Computed values

According to r²SCAN+rVV10, the (110) surface of Y5Ru4Ni [#123] (d_slab = 7.1 Å) has a D(E) averaged from about 0.2 eV below to about 0.2 eV above E_F of 1.025 states/eV per atom.